DFT results

| formula | system | functional | remark | initial-state O 1s binding-energy shift (relative to its element's mean in the defect-free film) [eV] | initial-state O 1s binding-energy shift (relative to the same atom without the defect) [eV] |
|---|---|---|---|---|---|
| InGaZnO4 in the amorphous phase | O atom (bonded to 2 In and 1 Zn; 2.48 Å from the defect) at an O vacancy holding two H (charge +2; as one H on metal and a hydroxyl; the missing O was bonded to 2 In and 1 Ga; nearest metals Ga at 1.8 Å, In at 2.1 Å, In at 3.0 Å, Ga at 3.7 Å and Ga at 3.7 Å) | r2SCAN meta-GGA | not checked against measurements; a learned potential made the glass; without the cell's charged background, about 0.2 eV higher per unit of positive charge; with the core hole its sign may differ | -0.12 | 0.50 |